Computed values

Q: What does r²SCAN give for a F–Ge defect pair (F_O–Ge_Si) in alpha-quartz silicon dioxide (P3₂21, #154) (charge +1, atom: O with 1 Si at 1.65 Å and 1 Ge at 1.70 Å, 1.7 Å from the defect)?
A: The O Bader charge q (ground state) is -1.40 e and the shift in the QTAIM atomic charge of O from its value in the defect-free crystal is 0.23 e.

Task: estimate the CCSD(T)//ωB97X-D3(BJ) result for the gas-phase ion-pair formation e⁻ + OsMe2 → OsMe⁺ + CH3⁻ + e⁻ (remark: not checked against measurements).
Answer: thermodynamic energy threshold E_thr at 0 K 10.40 eV

Q: What does r²SCAN give for an O atom (bonded to 3 In and 1 Zn; 2.58 Å from the defect) at an O vacancy (charge +2; the missing O was bonded to 3 In; nearest metals In at 2.2 Å, In at 2.3 Å, In at 2.6 Å, Ga at 3.3 Å and Zn at 3.7 Å) in low-density a-InGaZnO₄ (ρ = 4.75 g/cm³) (remark: such values missed their lab check; a learned potential made the glass; includes a lasting rearrangement of the glass; the sign means little, as η is near 1)?
A: The ¹⁷O quadrupolar coupling constant C_Q is 1.88 MHz and the quadrupolar asymmetry parameter ηQ is 0.90.

Task: estimate the GGA-PBEsol result for rutile TiO2 with 1 B for Ti and 1 interstitial H in 8 formula units (lowest arrangement found, stress-free, space group P1, the ideal rutile cell's axes a ≤ b) (remark: not checked against measurements).
Answer: a 4.585 Å, lattice parameter b 4.693 Å, cell length c 2.906 Å, volume per f.u. 31.27 Å3 and max. cell-angle deviation from 90° 0.6 deg

Task: estimate the scalar-relativistic ωB97M-V result for a pair of neutral Se and Rb atoms in vacuum (lowest-lying state found, unrestricted orbitals) (remark: unlike r2SCAN's).
Answer: difference between the numbers of majority- and minority-spin electrons at 0.4 Å 1

Task: estimate the GGA-PBEsol result for NaCl-type Al₀.₈₃Sc₀.₁₇N with La substituting 8.33% of the cations (fully relaxed Al₃₆Sc₈La₄N₄₈ supercell, one special quasi-random structure) (remark: the same calculation in HSE06 missed its lab check).
Answer: calculated band gap (counting any defect levels) 1.20 eV

Task: estimate the HSE result for a Zr–H defect pair (Zr_Hf–Hᵢ) in baddeleyite-type hafnium dioxide (net magnetization 0 μB (q = +1), 1 μB (q = 0)) (remark: one charge is never the lowest (negative U); such energies were too low in their lab check).
Answer: vertical photoionization energy for electron emission from charge state 0 1.54 eV

Task: estimate the RPBE result for F hopping between interstitial positions in bcc molybdenum (path: the lowest for long-range travel) (remark: the same calculation in PBEsol missed its lab check).
Answer: migration volume (positive if pressure raises the barrier) 0.2 Å3, dE_m/dε for in-plane biaxial strain, (110) plane (ε > 0 in tension, min. over orientations) -114 meV/%, rate of change of the diffusion barrier with equibiaxial tensile strain in the (110) plane, highest value over orientations 21 meV/%, minimum strain derivative of the migration barrier over orientations, uniaxial stress along [100] (tensile strain positive) -66 meV/% and maximum strain derivative of the migration barrier over orientations, uniaxial stress along [100] (tensile strain positive) 31 meV/%

Q: What does HSE06 (partly with r2SCAN force constants) + T-matrix and Boltzmann transport give for the Si vacancy in 4H-carborundum (P6₃mc, #186) (4H polytype, Si(h) site, q = +2, no phonon-carrier scattering, directionally averaged) (remark: the same calculation in r2SCAN missed its lab check on dopants that give free carriers; the defect's scattering is probably a little low; the change in the bonds probably reaches beyond the atoms calculated; from a small supercell, whose images affect the defect strongly; a lower structure may have been missed; this charge state may not be the stable one)?
A: The lattice thermal conductivity at 300 K for a defect concentration of 1 × 10¹⁷ cm⁻³ is 469 W/m-K, the lattice thermal conductivity at 300 K for a defect concentration of 1 × 10¹⁸ cm⁻³ is 446 W/m-K, the phononic thermal conductivity at 300 K with 1 × 10¹⁹ defects per cubic centimetre is 321 W/m-K and the κph (T = 300 K, N_def = 1 × 10²⁰ cm⁻³) is 135 W/m-K.

Task: estimate the harmonic transition-state theory on RPBE//rev-vdW-DF2 result for the breakup of surface-bound CH₃CHCH₂ into surface-bound CH₃CHCH and H fragments on (021)-oriented, Si-terminated C49 TiSi₂ (crystal axes chosen so that a < c < b) (remark: the barrier may be too low, as DFT didn't follow the whole path).
Answer: 200 °C forward rate constant, log10(k/s⁻¹) 3.4, 300 °C forward rate constant, log10(k/s⁻¹) 5.0, 400 °C forward rate constant, log10(k/s⁻¹) 6.1, log10(k_rev/s⁻¹) at 300 °C, per site at unit coverages 2.8 and log10 γ at 300 °C, γ = reaction probability per gas-surface collision -10.6

Q: What does transition-state theory on r2SCAN+rVV10 give for the reaction RuO4 → RuO3* + O* at a full inhibitor layer of methanesulfonic acid (bound by MeSO3H → CH3SO3* + ½ H2; 5.7 per nm²) on clean Ru(0001) (in-plane cell area 1.57 nm², pressure of the gas 10 Pa) (remark: not checked against measurements; each molecule is taken to wait as the bound ion; from a constrained structure, not a true saddle; includes a rearrangement of the surface; the adsorbed precursor is ionized, so this holds only at about one per cell; the inhibitors move aside, over an unknown barrier; the top may be a constrained point on the way into the layer; with estimated vibrations)?
A: The log10 of the site-normalized net reaction rate in s⁻¹ at 150 °C, with competing channels neglected is -12.7, the log10 of the site-normalized net reaction rate in s⁻¹ at 250 °C, with competing channels neglected is -8.0 and the log10 of the site-normalized net reaction rate in s⁻¹ at 350 °C, with competing channels neglected is -4.8.

Task: estimate the r²SCAN result for O vacancy with added H near the amorphous SiO₂/amorphous InGaZnO₄ interface (z = 2.2 Å into amorphous InGaZnO₄, with z = 0 at interface 2) (remark: one site in one model; the defect moves or rebonds away from this site; an unsure charge correction; a lower structure may be missing; the passivant doesn't stay bonded at the defect; includes a wider rearrangement of the stack; not checked against measurements).
Answer: E_bind of H (isolated-atom reference, positive = stable against loss of the atom), EF at the amorphous InGaZnO₄ VBM 5.27 eV, energy released on binding a free H atom, with the Fermi level at mid-gap of amorphous InGaZnO₄ 4.52 eV and binding energy Eb referenced to an isolated H atom, positive for a bound state, for the Fermi level at the conduction band minimum of amorphous InGaZnO₄ 3.76 eV